DFT results

formula; case; theory; remark; isotropic ³¹P hyperfine coupling a [MHz]; axial ³¹P hyperfine coupling b (A∥ = a + 2b) [MHz]
GaP (gallium phosphide); magnesium-magnesium pair (Mg_Ga–Mg_Ga), charge -1, spin 1/2, about C2v symmetry, nucleus: P with 4 Ga at 2.35 to 2.37 Å, 3.76 Å from the atom with the most spin, mean of 4 alike; PBEsol on HSE06 geometries; "probably depends on the cell's size; the isotropic part lacks core polarization; in a test radical the isotropic part was over 25% off the all-electron value"; 5.46; 8.75